Computed values

[r2SCAN+rVV10] triclinic C10H8CoN2O6V2 (P-1, No. 2): maximum spin moment within an atomic sphere = 2.45 μ_B
[r2SCAN+rVV10] tetragonal BaSbSr (P4/nmm, No. 129): maximum spin moment within an atomic sphere = 0.21 μ_B